crystal, system, theory, remark, "segregation energy relative to the equivalent site in bulk TiSi2 (negative if bound), most stable site [eV]"
C54 TiSi2 (113) twin boundary with S substituting for Si, "solute density 1.4 per nm², axis labels chosen so that a < b < c", RPBE, not checked against measurements, -0.32